First-principles data

With DFT-HSE06, we obtain for the Mn_Hf defect in ordered Hf0.5Zr0.5O2 (space group Cmmm) (remark: this charge state isn't settled) a dNN(Mn–O) at q = +1 of 1.86 Å, a Mn displacement from the ideal lattice site, charge state +1 of 0.11 Å, a dNN(Mn–O) at q = 0 of 1.95 Å, a Mn displacement from the ideal lattice site, charge state 0 of 0.00 Å, a dNN(Mn–O) at q = -1 of 2.00 Å and a Mn displacement from the ideal lattice site, charge state -1 of 0.00 Å.

With DFT-r2SCAN, we obtain for an O atom (bonded to 1 In and 3 Zn; 3.81 Å from the defect) at an O vacancy holding two H (charge +2; as one H on metal and a hydroxyl; the missing O was bonded to 3 In and 1 Zn; nearest metals Zn at 1.7 Å, In at 2.0 Å, In at 2.6 Å, In at 3.0 Å and In at 3.6 Å) in amorphous In-Zn oxide (In:Zn = 1:3) (remark: such values missed their lab check; a learned potential made the glass; the sign means little, as η is near 1) a ¹⁷O quadrupolar coupling constant C_Q of 1.59 MHz and an asymmetry parameter of the nuclear quadrupole interaction of 0.99.

Calculations on polar orthorhombic (Pca21) HfO2 with Gd on 6.25% of the cation sites and compensating vacancies on 1.56% of the O sites ((001) film with εxx = εyy = +2% in the film plane, one Hf30Gd2O63 SQS supercell, homogeneous reversal via space group Pbcm, O atoms traversing the cation planes) with HSE06 on r2SCAN+rVV10 geometries (remark: not checked against measurements) yield a ferroelectric switching energy barrier of 198.7 meV per formula unit.

With PBE0-D3(BJ) on r2SCAN+rVV10 geometries, we obtain for the reaction Nb-O + HBr → Nb-Br + H-O of one molecule with one Nb-O bond in non-crystalline Nb2O5 (a single typical 1.94 Å bond between the attacked Nb (bound to 7 O) and the leaving O (bound to 2 Nb, bond angle 166°)) (remark: a learned potential made the glass; the attacked bond doesn't fully break) a theoretical supercell bandgap at the Γ point in the transition state of 4.54 eV and a theoretical Γ-point band gap of the product supercell of 3.72 eV.